Computed values

Within GW (G0W0@PBE), GaIn3TeSe3 (space group P3m1) (under uniaxial strain of +2% in the [11-20] direction) is found to have a calculated E_g of 0.63 eV.